DFT results

crystal & system & theory & As–H distance (center to ligand) [Å] & shortest center-to-ligand As-O distance [Å] & longest As–O distance from the central atom to a ligand [Å] & minimum H-As-O angle [deg] & max. bond angle H-As-O [deg] & O–As–O interatomic angle [deg] \\
\hline
gaseous AsH(OiPr)2⁺ & doublet, cation of: diisopropoxyarsine & ωB97X-D3(BJ) & 1.523 & 1.697 & 1.714 & 101 & 109 & 105 \\